- diamond cubic Si (space group Fd-3m), Ga on Si's site next to S on Si's site, charge 0, spin 1/2, about C3v symmetry, nucleus: Si with 4 Si at 2.36 Å, 4.5 Å from the atom with the most spin, mean of 3 alike: r²SCAN on HSE06 geometries (remark: probably depends on the cell's size) atomic spin population (Voronoi partitioning) 0.001 electrons
- monoclinic HfO2, Ca_Hf–Sn_Hf complex, charge -1, spin 1/2, about C1 symmetry, nucleus: Sn with 6 O at 2.00 to 2.13 Å, part of the defect, 2.0 Å from the atom with the most spin: PBEsol on HSE06 geometries (remark: this charge is never the stable one) atomic spin population (Voronoi partitioning) -0.005 electrons
- HfZrO4 (hafnium zirconium oxide) (space group Pc, monoclinic), Mn_Hf, polar orthorhombic phase, Hf and Zr in alternate (001) planes, charge 0, spin 3/2, about C1 symmetry, nucleus: Hf with 7 O at 2.02 to 2.37 Å, 3.43 Å from the atom with the most spin: HSE atomic spin population (Voronoi partitioning) 0.002 electrons, integrated d spin density inside the atomic PAW sphere 0.001 electrons
- A-La2O3, Ti_La, charge +2, spin 1/2, about Cs symmetry, nucleus: La with 7 O at 2.34 to 2.80 Å, 2.8 Å from the atom with the most spin, mean of 2 alike: HSE atomic spin population (Voronoi partitioning) -0.004 electrons, atomic p spin population ρ_p (PAW sphere) -0.001 electrons, integrated d spin density inside the atomic PAW sphere -0.002 electrons
- 4H-SiC, Cl_C–Ti_Si complex, 4H polytype, charge 0, spin 1/2, on the quasi-cubic site of C and the quasi-cubic site of Si, about Cs symmetry, nucleus: Si with 4 C at 1.84 to 1.94 Å, 2.7 Å from the atom with the most spin, mean of 2 alike: PBEsol on HSE06 geometries (remark: the ground state is unsure) atomic spin population (Voronoi partitioning) 0.025 electrons
- GaP (gallium phosphide), Si_Ga–V_Ga complex, charge -1, spin 1/2, about C1 symmetry, nucleus: Ga with 4 P at 2.35 to 2.38 Å, 2.35 Å from the atom with the most spin: DD-PBE0 on HSE06 geometries atomic spin population (Voronoi partitioning) 0.010 electrons
- anatase TiO2, N_O–N_O complex, charge +1, spin 1/2, about Cs symmetry, nucleus: Ti with 4 O at 1.84 to 1.93 Å and 2 N at 1.90 to 2.23 Å, 2.23 Å from the atom with the most spin: DD-PBE0 on HSE06 geometries (remark: this charge is never the stable one) atomic spin population (Voronoi partitioning) 0.010 electrons
- zinc-blende GaAs (space group F-43m), As on Ga's site next to Ga on As's site, charge -1, spin 1/2, about C3v symmetry, nucleus: Ga with 1 Ga at 2.39 Å and 3 As at 2.47 to 2.50 Å, 4.63 Å from the atom with the most spin, mean of 3 alike: PBEsol on HSE06 geometries (remark: this charge is never the stable one) atomic spin population (Voronoi partitioning) 0.004 electrons
- m-ZrO2, F_O–Ga_Zr complex, charge +1, spin 1/2, on the O site with 3 Zr at a mean 2.09 Å, about C1 symmetry, nucleus: O with 3 Zr at 2.04 to 2.19 Å, 2.8 Å from the atom with the most spin: r²SCAN on HSE06 geometries (remark: a lower, rearranged state exists) atomic spin population (Voronoi partitioning) 0.043 electrons
- HfSiO4 (space group I41/amd, tetragonal), N_O–N_O complex, charge -1, spin 1/2, about C1 symmetry, nucleus: Hf with 2 N at 2.03 to 2.24 Å and 6 O at 2.15 to 2.36 Å, 2.24 Å from the atom with the most spin: r²SCAN on HSE06 geometries (remark: this charge is never the stable one) atomic spin population (Voronoi partitioning) -0.019 electrons
- beta-Si3N4 (space group P63/m), B on Si's site next to Mg on Si's site, charge -2, spin 1/2, about Cs symmetry, nucleus: Si with 4 N at 1.72 to 1.74 Å, 3.36 Å from the atom with the most spin, mean of 2 alike: PBEsol on HSE06 geometries atomic spin population (Voronoi partitioning) 0.001 electrons
- cubic Y2O3, N_O–V_Y complex, charge -3, spin 1/2, on the Y site with 6 O at a mean 2.28 Å, about C1 symmetry, nucleus: Y with 5 O at 2.12 to 2.40 Å and 1 N at 2.31 Å, 2.31 Å from the atom with the most spin: HSE atomic spin population (Voronoi partitioning) 0.009 electrons, atomic p spin population ρ_p (PAW sphere) 0.004 electrons, integrated d spin density inside the atomic PAW sphere 0.009 electrons, N_f↑ − N_f↓ in the atom's PAW sphere 0.004 electrons
- GaN (gallium nitride), Cr_Ga, charge -1, spin 2, about C3v symmetry, nucleus: Cr with 4 N at 2.02 to 2.10 Å, part of the defect and with the most spin: PBEsol on HSE06 geometries atomic spin population (Voronoi partitioning) 3.411 electrons
- Ge, Mn_Ge, at the measured lattice, charge -1, spin 2, about Cs symmetry, nucleus: Ge with 4 Ge at 2.43 to 2.46 Å, 4.01 Å from the atom with the most spin, mean of 2 alike: DD-PBE0 on HSE06 geometries atomic spin population (Voronoi partitioning) 0.014 electrons